monoclinic Hf6RuIr5 (space group P2/m, no. 10) by DFT-r2SCAN -> mean Bader basin volume (Hf) 12.4 Å³, mean Bader basin volume (Ru) 20.0 Å³, mean Bader basin volume (Ir) 22.6 Å³
CsRbNa2Br4 (space group P2/m) by r2SCAN+rVV10 -> volume 34 Å³/atom